| Compound | Space group | Functional | Hole effective mass m_h* harmonically averaged over directions [m_0] |
|---|---|---|---|
| Pb2SeS3 | Pm | GLLB-SC | 0.392 |